- In2Ga6As6BiP (space group #6): WC (remark: doubtful: it includes the strain energy of another functional's geometry) mixing energy relative to InGa3As3P and InGa3As3Bi in the R3m structure 11.81 meV atom⁻¹